Computed values

## KSc2NbO6 (space group C2/m)
DFT-HSE06 results
first-shell ⟨d⟩ at the Sc site: 2.274 Å

## Sc4SnO8 (space group C2/m)
DFT-r2SCAN results
first-shell ⟨d⟩ at the Sc site: 2.069 Å